Sn3Pt12Cr (P4/mmm, No. 123) / OFR2 / near-Fermi-level density of states (DOS, window half-width ≈ 0.4 eV): 0.644 states/eV per atom / near-EF spin polarization: 38.19 % / maximum site-projected spin moment: 2.997 μB
Sn4AgPt3Sr2 (P-4m2, No. 115), Ni at the Pt position (4-fold site), 1 in 12 / HSE06 / near-Fermi-level density of states (DOS, window half-width ≈ 0.4 eV): 0.376 states/eV per atom
Ta9As2Te16 (P1, No. 1), middle pair / HISS / near-Fermi-level density of states (DOS, window half-width ≈ 0.4 eV): 0.261 states/eV per atom
PtY6Te3S2 (C2/m, No. 12) / mBEEF / near-Fermi-level density of states (DOS, window half-width ≈ 0.4 eV): 0.413 states/eV per atom
Sn4Cu4PtNi3Sc4 (P-43m, No. 215) / PBEsol / near-Fermi-level density of states (DOS, window half-width ≈ 0.4 eV): 0.399 states/eV per atom / alloy formation enthalpy from the F-43m parent compounds ScPtCuSn and ScNiCuSn: 3.157 meV atom⁻¹
ordered MoReS2.5Te0.5Se (Pm, No. 6) / r2SCAN+D3(BJ) / near-Fermi-level density of states (DOS, window half-width ≈ 0.4 eV): 0.420 states/eV per atom / alloy formation enthalpy from the Pm parent compounds Mo2Re2S5Te3 and Mo2Re2S5Se3: 12.14 meV atom⁻¹
NiHf2Si3 (Fmmm, No. 69), neutral Si antisite on the Ni site, 36-atom cell / PBEsol / near-Fermi-level density of states (DOS, window half-width ≈ 0.4 eV): 0.325 states/eV per atom
Mn2B (Fddd, No. 70) / LDA / near-Fermi-level density of states (DOS, window half-width ≈ 0.4 eV): 0.977 states/eV per atom
TiYO3 (R3c, No. 161) / MS1 / near-Fermi-level density of states (DOS, window half-width ≈ 0.4 eV): 0.119 states/eV per atom / near-EF spin polarization: 98.76 % / maximum site-projected spin moment: 0.849 μB / alloy formation enthalpy from the R-3c parent compounds Ti2O3 and Y2O3: 2.503 meV atom⁻¹ [expt.: TiYO3 (Pnma): ordered moment 0.77 μB (powder, for Ti, low temperature, neutron diffraction)]
Ga3Co2Sc (Cmcm, No. 63) / HSE06 / near-Fermi-level density of states (DOS, window half-width ≈ 0.4 eV): 0.349 states/eV per atom
SnCuSb (P3m1, No. 156) / HISS / near-Fermi-level density of states (DOS, window half-width ≈ 0.4 eV): 0.343 states/eV per atom
InAu2 (I4/mmm, No. 139), Ni at the Au position, 1 in 18 / PBEsol / near-Fermi-level density of states (DOS, window half-width ≈ 0.4 eV): 0.350 states/eV per atom
Zr6MnSn2 (P-62m) / HISS / near-Fermi-level density of states (DOS, window half-width ≈ 0.4 eV): 0.757 states/eV per atom
gamma-Nb4N3 / WC / near-Fermi-level density of states (DOS, window half-width ≈ 0.4 eV): 0.400 states/eV per atom
Al3PdZr2 (P6_3/mmc, No. 194), Au at the Pd position, 1 in 6 / r²SCAN / near-Fermi-level density of states (DOS, window half-width ≈ 0.4 eV): 0.792 states/eV per atom
2H-NbS2 (P63/mmc) / HISS+SOC / near-Fermi-level density of states (DOS, window half-width ≈ 0.4 eV): 0.576 states/eV per atom
Ga2LaSi2 (P-3m1, No. 164) / r2SCAN+SOC / near-Fermi-level density of states (DOS, window half-width ≈ 0.4 eV): 0.365 states/eV per atom
TiPdZn2 (F-43m), Cu substituting for Pd, 1 in 8 / r²SCAN / near-Fermi-level density of states (DOS, window half-width ≈ 0.4 eV): 0.410 states/eV per atom
GaAgLa4 (P4/mcc, No. 124) / optB88-vdW / near-Fermi-level density of states (DOS, window half-width ≈ 0.4 eV): 1.367 states/eV per atom
Sr4InAu3N4 (I4mm) / r²SCAN / near-Fermi-level density of states (DOS, window half-width ≈ 0.4 eV): 0.684 states/eV per atom
Ta5VSn2 (P-4m2) / AM05 / near-Fermi-level density of states (DOS, window half-width ≈ 0.4 eV): 1.090 states/eV per atom
Zn4LaMg2 (I4/mmm, No. 139), neutral La vacancy, 28-atom cell / HISS / near-Fermi-level density of states (DOS, window half-width ≈ 0.4 eV): 0.249 states/eV per atom
CoRu5Ta2 (P4/mmm, No. 123) / r²SCAN / near-Fermi-level density of states (DOS, window half-width ≈ 0.4 eV): 1.069 states/eV per atom
W2TaB4 (Immm, No. 71), neutral interstitial H, 35-atom cell / rev-vdW-DF2 / near-Fermi-level density of states (DOS, window half-width ≈ 0.4 eV): 0.321 states/eV per atom